DFT results

fivefold site of ScF3(100), reaction Sc* + F* + Htfac(g) → Sc(tfac)* + HF(g) (tfac = trifluoroacetylacetonate) at a top Sc atom (originally bonded to 5 F), 1.62 nm² cell | RPBE//r2SCAN+rVV10 (remark: not checked against measurements; includes a rearrangement of the surface) | reaction energy of the ligand's uptake 0.16 eV
a-HfOF2, reaction Hf* + TMEDA(g) → Hf(TMEDA)* (TMEDA = tetramethylethylenediamine) at a top Hf atom (originally bonded to 6 F), 1.39 nm² cell | ωB97M-V//r2SCAN+rVV10 (remark: not checked against measurements; one site of one small amorphous model) | reaction energy of the ligand's uptake -2.26 eV
fluorinated alpha-Al2O3(0001), 10.2 F/nm², reaction Al(OiPr)2* + F* + iPrOH(g) → Al(OiPr)3* + HF(g) at a top Al atom (originally bonded to 3 F and 3 O), in a rebuilt form of the surface, 1.37 nm² cell | r2SCAN+rVV10 (remark: not checked against measurements; the surface has many rebuilt forms, and lower ones may exist) | reaction energy of the ligand's uptake 0.09 eV
MnCl2(10-14) surface, reaction Mn* + en(g) → Mn(en)* (en = ethylenediamine) at a top Mn atom (originally bonded to 5 Cl), 1.58 nm² cell | ωB97M-V//r2SCAN+rVV10 (remark: not checked against measurements) | reaction energy of the ligand's uptake -1.86 eV
HfF4(100), reaction Hf(SCH3)3* + F* + CH3SH(g) → Hf(SCH3)4* + HF(g) at a top Hf atom (originally bonded to 6 F), 1.52 nm² cell | ωB97M-V//r2SCAN+rVV10 (remark: not checked against measurements; a state may be metastable) | reaction energy of the ligand's uptake 1.17 eV
CdF2(111) surface, reaction Cd* + NH3(g) → Cd(NH3)* at a top Cd atom (originally bonded to 7 F), 1.50 nm² cell | r2SCAN+rVV10 (remark: not checked against measurements) | reaction energy of the ligand's uptake -1.09 eV
α-AlF3(01-12) at its sixfold site, reaction Al(CH3CN)* + CH3CN(g) → Al(CH3CN)2* at a top Al atom (originally bonded to 6 F), 1.92 nm² cell | RPBE//r2SCAN+rVV10 (remark: not checked against measurements; a state may be metastable) | reaction energy of the ligand's uptake 0.33 eV
SrF2(111) surface, reaction Sr* + NH3(g) → Sr(NH3)* at a top Sr atom (originally bonded to 7 F), 1.29 nm² cell | r2SCAN+rVV10 (remark: not checked against measurements) | reaction energy of the ligand's uptake -0.55 eV